Calculated properties

Formula & Case & Method & Remark & ΔRA relative to the clean boundary [fΩ m²] & Area-specific resistance [fΩ m²] & Average electron reflection coefficient [%] & Landauer conductance per unit cross-sectional area [×10¹⁵ S/m²] \\
\hline
B at the Σ5 (210)[001] symmetric tilt grain boundary in fcc Rh & interstitial segregant, 3.1 atoms/nm² of boundary & r2SCAN + Landauer transport & this method missed its lab check on pure metals' clean boundaries; may not be converged & 0.037 & 0.346 & 44.9 & 1.297 \\
Ni-site Si in the Σ5 (210)/[001] symmetric tilt GB of NiAl with the CsCl structure & boundary loaded with 5.45 solute atoms per nm² & r2SCAN + Landauer transport & this method missed its lab check on pure metals' clean boundaries; may not be converged & 0.524 & 1.34 & 57.7 & 0.4302 \\
O-containing (011) twin boundary of NiSi (structure type MnP, O in interstitial positions) & boundary loaded with 1.51 solute atoms per nm² & LAK + Landauer transport & the same calculation in r2SCAN missed its lab check on pure metals' clean boundaries; may not be converged & -0.14 & 1.74 & 49.3 & 0.2834 \\
Σ3 (111)[1$\bar{1}$0] symmetric tilt grain boundary of CsCl-structured RuAl with substitutional Cl on Ru sites & boundary loaded with 3.24 solute atoms per nm² & LAK + Landauer transport & the same calculation in r2SCAN missed its lab check on pure metals' clean boundaries; the solute changed the boundary's structure; the functionals differ widely on the added resistance; may not be converged & 0.27 & 1.80 & 71.5 & 0.3965 \\